Computed values

## (101̄1)-oriented Pt₆Fe₇ surface [R3̄m], slab thickness = 12.2 Å
r2SCAN meta-GGA results
work function: 4.78 eV